1. the reaction SiH4* → SiH3* + H* on Ni/Si-terminated NiSi(111) precovered with 6.9 Cl per nm², 1.16 nm² cell: harmonic transition-state theory on RPBE//rev-vdW-DF2 (remark: any barrier to entering the layer is left out) log10 of the unblocked reaction probability per gas-surface encounter at 300 °C (no blocking by the layer) -11.3
2. reaction NiCp(NO)* → Ni(Cp)* + NO* on Al/Ni-terminated NiAl(110) precovered with 4.3 C2H5 per nm², A = 0.94 nm²: harmonic transition-state theory on optB88-vdW//rev-vdW-DF2 (remark: the same calculation in rev-vdW-DF2 missed its lab check on clean surfaces' barriers; the barrier may be too high, as the path starts above the reactants' lowest state; the layer rearranges into a higher form than its reference, and a lower one may exist; may be too fast, as any rise to the separated fragments isn't counted) log10 of the unblocked reaction probability per gas-surface encounter at 300 °C (no blocking by the layer) 0.0
3. the reaction RhCl(PF3)2* → Rh(PF3)2* + Cl* on Rh(111) precovered with 15.9 Zn per nm², 1.57 nm² cell: harmonic transition-state theory on r²SCAN+rVV10//rev-vdW-DF2 (remark: the same calculation in rev-vdW-DF2 missed its lab check on clean surfaces' barriers; the slab's lower magnetic state isn't used; may be too fast, as any rise to the separated fragments isn't counted) log10 of the probability of reaction per surface impingement from the gas at 300 °C 0.0
4. the reaction RuOF4* → RuOF3* + F* on Ru(0001) precovered with 4.9 C2H5 per nm², 1.02 nm² cell: harmonic transition-state theory on optB88-vdW//rev-vdW-DF2 (remark: the same calculation in rev-vdW-DF2 missed its lab check on clean surfaces' barriers; the layer has a lower arrangement that the search missed; the layer rearranges into a higher form than its reference, and a lower one may exist; the search may have missed a lower arrangement of the layer; the barrier may be far too high, as the top wasn't joined to the reactant; any barrier to entering the layer is left out; no saddle, as the path falls straight to the products; may be too fast, as any rise to the separated fragments isn't counted) log10 of the unblocked reaction probability per gas-surface encounter at 300 °C (no blocking by the layer) 0.0
5. N₂H₄(ads) → NH₂NH(ads) + H(ads) on acetylacetonate-covered Mo(321) (1.8 ligands/nm²), 1.67 nm² cell, acac: acetylacetonate: harmonic transition-state theory on RPBE//rev-vdW-DF2 (remark: the layer has a lower arrangement that the search missed; any barrier to entering the layer is left out) log10 of the unblocked reaction probability per gas-surface encounter at 300 °C (no blocking by the layer) -1.5
6. the reaction SiH3N(CH3)2* → SiH2N(CH3)2* + H* on Si-terminated NiSi2(111) precovered with 5.2 CH2CHCH2 per nm², 1.15 nm² cell: harmonic transition-state theory on r²SCAN+rVV10//rev-vdW-DF2 (remark: the same calculation in rev-vdW-DF2 missed its lab check on clean surfaces' barriers; the layer has a lower arrangement that the search missed; the surface itself rearranges; the search may have missed a lower arrangement of the layer; the barrier may be too low, as DFT didn't follow the whole path; may be too fast, as any rise to the separated fragments isn't counted) log10 of the unblocked reaction probability per gas-surface encounter at 300 °C (no blocking by the layer) -18.1
7. reaction NbF₅* → NbF₄* + F* on Si-terminated NbSi₂(101̄2) precovered with 6.5 CH₃ per nm², A = 1.53 nm²: harmonic transition-state theory on r²SCAN+rVV10//rev-vdW-DF2 (remark: the same calculation in rev-vdW-DF2 missed its lab check on clean surfaces' barriers; the surface itself rearranges; the layer rearranges into a higher form than its reference, and a lower one may exist; may include a further rebuilding of the surface; only an estimate, as no saddle converged; may be too fast, as any rise to the separated fragments isn't counted) log10 of the unblocked reaction probability per gas-surface encounter at 300 °C (no blocking by the layer) -9.6
8. SiH₂I₂* → SiH₂I* + I* step on Si-terminated C54-TiSi₂(111) at an I precoverage of 5.9 nm⁻², A = 1.36 nm²: harmonic transition-state theory on RPBE//rev-vdW-DF2 (remark: the layer has a lower arrangement that the search missed; the surface itself rearranges) log10 of the unblocked reaction probability per gas-surface encounter at 300 °C (no blocking by the layer) -28.2